Calculated properties

crystal, symmetry, case, lab value, functional, remark, formation energy [eV per atom]
B-tantalum(V) oxide, -, -, Ta2O5 (phase not stated): formation enthalpy -2027 kJ/mol, BLYP, -, -3.15
HfCrCN, "P3m1, No. 156", -, -, PBE, -, -0.42
D022 TiAl3, I4/mmm, -, "formation enthalpy -34 kcal/mol, or -0.369 eV/atom", PBE, -, -0.40
TiW2ZrSi4, Pmm2, -, -, SevenNet-l3i5 (machine-learned potential), -, -0.32
ordered HfTe1.5Se0.5, -, freestanding sheet, -, r2SCAN, doubtful: it includes the strain energy of another functional's geometry, -1.11
ordered PdCoGe0.5Si0.5, "P-6m2, No. 187", -, -, r2SCAN, not the ground state; doubtful, -0.16
D019 V3Sn, -, -, "V3Sn (cubic, Pm-3n): formation enthalpy -66.9 kJ/mol (298 K)", LAK, doubtful: it includes the strain energy of another functional's geometry, 0.01
RuWTi2O8, "Cm, No. 8", -, -, LDA, -, -2.64
ordered MoS0.5Se1.5, "P-3m1, No. 164", "P-3m1 chemical order, 20% hetero-pairs", -, PBE+D3(BJ), -, -0.75
Li2BiSbO6, "P4/m, No. 83", -, -, r2SCAN, -, -1.39
Cs2K4Co2O5, "P4_2/mnm, No. 136", -, -, PBE+U, -, -1.44
molybdenum(IV) sulfide, -, freestanding sheet, -, PBE, -, -0.72